Simulation summary

According to r²SCAN, nitrogen at the oxygen position in corundum (alumina) (charge +2, C1 symmetry, atom: the defect's N, with 1 O and 3 Al as neighbours) has an on-site IFC along the stiffest principal axis (rest of the lattice fixed) of 25.3 eV/Å², a self-force constant along the middle principal axis with the rest of the lattice frozen of 17.5 eV/Å² and a smallest eigenvalue of the on-site force-constant matrix with all other atoms held fixed of 9.47 eV/Å².
According to PBEsol + Boltzmann transport with a constant relaxation time, ZrIrSn [P-62m, no. 189] (after r2SCAN structural relaxation) (remark: the same calculation in r2SCAN missed its lab check on Hall coefficients for a constant mean free path; so anisotropic that a polycrystal's value can lie far from the mean; numerically unsure, as it hardly conducts in one direction) has a normal Hall coefficient at 295 K (low field along a, negative for n-type conduction) of 11.3 ×10⁻¹⁰ m³/C, an ordinary weak-field Hall coefficient at 295 K with the field along the c axis (negative for electron-like carriers) of 40.1 ×10⁻¹⁰ m³/C and an ordinary ⟨RH⟩ (295 K, B → 0, orientation average) of 20.9 ×10⁻¹⁰ m³/C.
At the LC-ωPBE-D3(BJ)/SMD//B3LYP-D4 level, the aqueous cleavage of the B-N bond of B(OH)2-NHBH2 (a cluster model of boron nitride) by H3PO4 (3 further explicit waters, etchant at 1 mol/L, associative path) (remark: this method missed its lab check) shows a ΔG(separated reactants → adduct IM3) at 25 °C of 50.5 kJ mol⁻¹, a ΔG‡ of TS4 measured from the separated reactants at 25 °C (B–N scission and H transfer) of 74.3 kJ mol⁻¹ and a relative free energy of the product complex (PC) at 25 °C, with the sum of the isolated reactants set to zero of 8.4 kJ mol⁻¹.
At the RPBE at r²SCAN's lattice level, C on O's site next to interstitial H in monoclinic HfO2 [P21/c] (charge +1, at a 3-fold site of O, C1 symmetry, local vibrational mode: the 3rd highest of 3, an asymmetric O-C-Hf stretch) (remark: its lab check passed, but had no case like this; may lie within the host's longitudinal optical band) shows an ω_harm of 835 cm^-1.
According to transition-state theory on rev-vdW-DF2//r²SCAN+rVV10, the reaction MoO2Cl2 → MoOCl2(H)* + O* (in which the surface's Si-Si bond parts, with what it took from the surface in brackets) on Si(100)-(2×1), with one OH and one H on each dimer, and every OH on the same side of the row (1.18 nm² cell, gas at 10 Pa) (remark: this method missed its lab check on sticking probabilities; other bonds change too; with estimated vibrations) has a log10 of the site-normalized net reaction rate in s⁻¹ at 150 °C, with competing channels neglected of -6.0, a log10 of the site-normalized net reaction rate in s⁻¹ at 250 °C, with competing channels neglected of -5.1, a log10 of the site-normalized net reaction rate in s⁻¹ at 350 °C, with competing channels neglected of -4.5 and a log10 of the site-normalized net reaction rate in s⁻¹ at 450 °C, with competing channels neglected of -4.0.
At the rev-vdW-DF2 level, SF6 adsorbed on the bare (0001) facet of Ru (0.99 intact molecules per nm²) (remark: the same calculation in r2SCAN+rVV10 missed its lab check; at best metastable, as a reacted form is lower in r2SCAN+rVV10) shows an adsorption energy E_ads (negative = exothermic) of -0.20 eV.
At the r²SCAN on r²SCAN+rVV10 geometries level, an N atom (in C6H18HfN3; bonded to 2 C and Hf; accepting an H bond from N; one of 3 alike) of the adsorbed product of the step N-H* + Hf(NMe2)4 → N-Hf(NMe2)3* + HNMe2 on fully NH-covered TiN(111), with NH on the N sites that continue the bulk lattice (coverage = 1.08/nm2) (remark: an idealized termination; the product may have lower forms) shows a ground-state q_Bader(N) of -1.29 e and a highest minus lowest initial-state N 1s core-level shift (CLS) among like atoms of 0.12 eV.
At the PBE0-D3(BJ)//ωB97X-D3(BJ) level, the gas-phase dissociation TaF5(SMe2) → TaF5 + Me2S (remark: not checked against measurements) shows a dissociation energy at 0 K of 0.97 eV.